First-principles data

- ordered CdS0.2Se0.8 (I-4), (100) face, 19.1 Å film: HISS EA 4.85 eV
- Y2Ni2Ga (Immm): HSE06 average DOS within approximately ±0.4 eV of the Fermi level 0.508 states/eV per atom
- Pd3CuGa2 (P4/mmm), (101) face, 11.7 Å film: HISS+SOC average DOS within approximately ±0.2 eV of the Fermi level 0.255 states/eV per atom
- Cd2ZnTe3 (P1), Se(Te) (site 6 of 6), 1 in 12: N12 computed largest gap near E_F 0.598 eV, computed HOMO-LUMO gap 0.598 eV
- La5Ga2Sn (I4/mcm), Va(La)^{0} (6-fold site), 32-atom cell, from the pure elements: r²SCAN formation energy 1.67 eV
- Hf3Ti3Ge2Si (P-62m): PBEsol (remark: without LO-TO splitting) highest Γ-point phonon frequency 450 cm-1
- FeRh2Pt (P4/mmm), neutral Fe vacancy, 32-atom cell: r2SCAN+rVV10 average DOS within approximately ±0.4 eV of the Fermi level 0.794 states/eV per atom, near-E_F spin polarization -0.94 %, net magnetic moment of the simulation cell (spin only) 29.94 μB, maximum atom-resolved spin moment 3.479 μB
- Na2HSI (P-1), Se(S), 1 in 6: PBEsol (remark: doubtful: it relaxed to a cell whose proportions differ from the given one's by over 8%) computed largest gap near E_F 3.250 eV, computed HOMO-LUMO gap 3.250 eV
- Y6C2NTe3 (C2/m), (010) face, 11.3 Å film: PET-OMAD-S (machine-learned potential) surface energy 1.19 J/m²
- RbCa2Cl5 (Immm), neutral Cl vacancy (3-fold site), 32-atom cell, from the pure elements: HSE06 formation energy 4.58 eV
- ordered TiPtS3Te0.5Se0.5 (P1): r2SCAN+D3(BJ) calculated density 6.052 g/cm^3, average nearest-neighbour interatomic distance 2.388 Å, a-axis lattice constant 6.629 Å, unit-cell edge length b 6.891 Å, unit-cell parameter c 6.899 Å, average distance from Se to its 3 nearest neighbors 2.542 Å
- KCaBr3 (R-3), (10-11) surface, 12.5 Å film: r²SCAN ionization energy 6.39 eV
- Y2RhSi3 (P6_3/mmc), Hf(Y) (next to 12 Si), 1 in 8: HSE06 (remark: doubtful: it includes the strain energy of another functional's geometry) ΔE_sub 0.99 eV
- Hf2MoTi2S5Se5 (Cm): BEEF-vdW total magnetic moment per atom 0.11 μ_B/atom
- Cd5HgTe6 (R3), Va(Te)^{0} (site 3 of 4), 24-atom cell, from the pure elements: LDA (remark: doubtful: it includes the strain energy of another functional's geometry) formation energy 2.55 eV
- Hf2Ge (I4/mcm), (100) face, 9.8 Å film: r²SCAN surface energy 2.59 J/m²